First-principles data

Task: estimate the DFT-r2SCAN result for neutral antisite Ti on the Al sublattice (TiAl) in cubic TiWMoAl [F-43m] (32-atom supercell).
Answer: mean radial shift ⟨Δr⟩ of the defect's first neighbours (negative if inward) -0.064 Å and maximum host-atom displacement 0.072 Å

Q: What does DFT-r2SCAN give for a neutral Ag vacancy defect (VAg) in orthorhombic CaAgBi [Cmc2_1] (24-atom supercell)?
A: The mean radial shift ⟨Δr⟩ of the defect's first neighbours (negative if inward) is -0.103 Å and the maximum host-atom displacement is 0.211 Å.

Q: What does DFT-r2SCAN give for neutral antisite Hf on the Al sublattice (HfAl) (site 2 of 2) in tetragonal Hf12ZrAl3 [P4/mmm] (32-atom supercell)?
A: The mean radial shift ⟨Δr⟩ of the defect's first neighbours (negative if inward) is 0.026 Å and the maximum host-atom displacement is 0.079 Å.

Task: estimate the DFT-r2SCAN result for a neutral Al vacancy (5-fold site) in Sr2Pt4GaAl3 [P-4m2] (30-atom cell).
Answer: mean radial shift ⟨Δr⟩ of the defect's first neighbours (negative if inward) -0.034 Å and maximum host-atom displacement 0.426 Å

Task: estimate the DFT-r2SCAN result for a neutral As vacancy defect (VAs) (site 2 of 7) in monoclinic In2Ga2Al3As7 [Cm] (56-atom supercell).
Answer: mean radial shift ⟨Δr⟩ of the defect's first neighbours (negative if inward) -0.223 Å and maximum host-atom displacement 0.403 Å

Q: What does DFT-r2SCAN give for neutral antisite Ta on the vanadium sublattice (Ta_V) in hexagonal Ta3VN4 [P-6m2] (32-atom supercell)?
A: The mean radial shift ⟨Δr⟩ of the defect's first neighbours (negative if inward) is 0.027 Å and the maximum host-atom displacement is 0.047 Å.

Q: What does DFT-r2SCAN give for a neutral O vacancy (site 3 of 3) in Hf3VO8 [C2/m] (36-atom cell)?
A: The mean radial shift ⟨Δr⟩ of the defect's first neighbours (negative if inward) is 0.260 Å and the maximum host-atom displacement is 0.360 Å.

Task: estimate the r²SCAN+D3(BJ) result for a neutral Te-on-S antisite (site 2 of 4) in Mo4S4SeTe3 [Cm] (24-atom cell) (remark: doubtful: the result may have an error that comes from the set-up or the analysis).
Answer: mean radial shift ⟨Δr⟩ of the defect's first neighbours (negative if inward) 0.080 Å

Task: estimate the DFT-r2SCAN result for neutral antisite Mo on the Ir sublattice (MoIr) in cubic Mo6IrCu [Pm-3] (32-atom supercell).
Answer: mean radial shift ⟨Δr⟩ of the defect's first neighbours (negative if inward) 0.013 Å and maximum host-atom displacement 0.019 Å

Q: What does DFT-r2SCAN give for a neutral P vacancy defect (VP) (next to 3 Ga and 1 In) in rhombohedral In3Ga4P4As3 [R3m] (42-atom supercell)?
A: The mean radial shift ⟨Δr⟩ of the defect's first neighbours (negative if inward) is -0.167 Å and the maximum host-atom displacement is 0.753 Å.

Task: estimate the DFT-PBEsol result for a neutral Sr vacancy in SrVP2O8 [C2/m] (48-atom cell).
Answer: mean radial shift ⟨Δr⟩ of the defect's first neighbours (negative if inward) 0.090 Å and maximum host-atom displacement 0.390 Å

Task: estimate the DFT-r2SCAN result for a neutral Cu-on-Sc antisite (next to 2 Cu) in Sc5Cu2 [C2/c] (28-atom cell).
Answer: mean radial shift ⟨Δr⟩ of the defect's first neighbours (negative if inward) -0.004 Å and maximum host-atom displacement 0.367 Å

Task: estimate the DFT-r2SCAN result for a neutral Au vacancy (site 1 of 2) in Ba6IrPtAu2 [R3] (30-atom cell).
Answer: mean radial shift ⟨Δr⟩ of the defect's first neighbours (negative if inward) 0.021 Å and maximum host-atom displacement 0.107 Å

Task: estimate the DFT-r2SCAN result for a neutral P vacancy defect (VP) (4-fold site) in tetragonal Y2MnNi4P3 [P-4m2] (40-atom supercell).
Answer: mean radial shift ⟨Δr⟩ of the defect's first neighbours (negative if inward) 0.274 Å and maximum host-atom displacement 0.279 Å

Q: What does DFT-r2SCAN give for a neutral Al vacancy defect (VAl) in cubic Sc2IrAl [Fm-3m] (32-atom supercell)?
A: The mean radial shift ⟨Δr⟩ of the defect's first neighbours (negative if inward) is -0.118 Å and the maximum host-atom displacement is 0.118 Å.

Task: estimate the DFT-r2SCAN result for neutral antisite Mo on the Hf sublattice (MoHf) in cubic HfTiMoCo [F-43m] (32-atom supercell).
Answer: mean radial shift ⟨Δr⟩ of the defect's first neighbours (negative if inward) -0.066 Å and maximum host-atom displacement 0.098 Å

Q: What does r²SCAN+rVV10 give for a neutral Pt vacancy defect (VPt) (site 2 of 2) in trigonal TiSnPt2S8 [P3m1] (36-atom supercell)?
A: The mean radial shift ⟨Δr⟩ of the defect's first neighbours (negative if inward) is 0.097 Å and the maximum host-atom displacement is 0.305 Å.

Q: What does DFT-PBEsol give for a neutral Mg vacancy defect (VMg) (next to 7 Mg and 3 Pd) in triclinic SrMg9Pd3 [P-1] (26-atom supercell)?
A: The mean radial shift ⟨Δr⟩ of the defect's first neighbours (negative if inward) is -0.081 Å and the maximum host-atom displacement is 0.461 Å.

Task: estimate the DFT-r2SCAN result for a neutral Mg vacancy defect (VMg) in hexagonal Mg3PtPd2Zn3 [P-62m] (27-atom supercell).
Answer: mean radial shift ⟨Δr⟩ of the defect's first neighbours (negative if inward) -0.088 Å and maximum host-atom displacement 0.198 Å

Q: What does DFT-r2SCAN give for a neutral Te vacancy defect (VTe) in monoclinic Pb3Se2Te [P2/m] (24-atom supercell)?
A: The mean radial shift ⟨Δr⟩ of the defect's first neighbours (negative if inward) is -0.178 Å and the maximum host-atom displacement is 0.424 Å.

Task: estimate the DFT-PBEsol result for a neutral Cs vacancy defect (VCs) (site 1 of 2) in trigonal CsC [P31m] (36-atom supercell).
Answer: mean radial shift ⟨Δr⟩ of the defect's first neighbours (negative if inward) 0.271 Å and maximum host-atom displacement 0.931 Å

Q: What does DFT-r2SCAN give for a neutral Ca vacancy defect (VCa) (next to 4 Se and 2 Te) in tetragonal ordered CaSe0.8Te0.2 [I4/m] (30-atom supercell)?
A: The mean radial shift ⟨Δr⟩ of the defect's first neighbours (negative if inward) is 0.034 Å and the maximum host-atom displacement is 0.210 Å.

Task: estimate the DFT-r2SCAN result for neutral antisite vanadium on the Se sublattice in monoclinic V5Se2S2 [C2/m] (27-atom supercell).
Answer: mean radial shift ⟨Δr⟩ of the defect's first neighbours (negative if inward) -0.044 Å and maximum host-atom displacement 0.187 Å

Q: What does DFT-r2SCAN give for a neutral Sn vacancy defect (VSn) (site 7 of 7) in monoclinic Sn7Si5 [Pm] (24-atom supercell)?
A: The mean radial shift ⟨Δr⟩ of the defect's first neighbours (negative if inward) is -0.217 Å and the maximum host-atom displacement is 0.632 Å.

Q: What does DFT-PBEsol give for a neutral C vacancy (next to 3 Ta and 2 Ti) in Ta3TiC3Si [Cm] (24-atom cell)?
A: The mean radial shift ⟨Δr⟩ of the defect's first neighbours (negative if inward) is 0.024 Å and the maximum host-atom displacement is 0.121 Å.

Q: What does DFT-r2SCAN give for a neutral Mo vacancy defect (VMo) (site 2 of 4) in triclinic TaWMo4P6 [P1] (36-atom supercell)?
A: The mean radial shift ⟨Δr⟩ of the defect's first neighbours (negative if inward) is -0.021 Å and the maximum host-atom displacement is 0.052 Å.

Q: What does DFT-r2SCAN give for a neutral Yb vacancy defect (VYb) in MgCu2-type YbFe2 (24-atom supercell) (remark: doubtful)?
A: The mean radial shift ⟨Δr⟩ of the defect's first neighbours (negative if inward) is -0.004 Å.

Task: estimate the DFT-r2SCAN result for neutral antisite Se on the Sn sublattice (SeSn) in tetragonal LaSnSe [P4/nmm] (24-atom supercell).
Answer: mean radial shift ⟨Δr⟩ of the defect's first neighbours (negative if inward) 0.049 Å and maximum host-atom displacement 0.097 Å

Task: estimate the DFT-r2SCAN result for a neutral Zr vacancy defect (VZr) in tetragonal Zr2Ir2CoNiAl2 [P-4m2] (32-atom supercell) (remark: doubtful).
Answer: mean radial shift ⟨Δr⟩ of the defect's first neighbours (negative if inward) -0.376 Å and maximum host-atom displacement 1.333 Å

Task: estimate the DFT-r2SCAN result for a neutral Ca vacancy defect (VCa) in tetragonal CaPt2Ga2 [P4/nmm] (30-atom supercell).
Answer: mean radial shift ⟨Δr⟩ of the defect's first neighbours (negative if inward) -0.015 Å and maximum host-atom displacement 0.090 Å

Task: estimate the DFT-r2SCAN result for neutral antisite In on the Ga sublattice (InGa) in tetragonal ordered Hf2In0.5Ga0.5 [P4/mcc] (24-atom supercell).
Answer: mean radial shift ⟨Δr⟩ of the defect's first neighbours (negative if inward) 0.065 Å and maximum host-atom displacement 0.080 Å

Task: estimate the DFT-r2SCAN result for a neutral Ti vacancy defect (VTi) in rhombohedral TiCoPtAl [R3m] (32-atom supercell).
Answer: mean radial shift ⟨Δr⟩ of the defect's first neighbours (negative if inward) 0.007 Å and maximum host-atom displacement 0.055 Å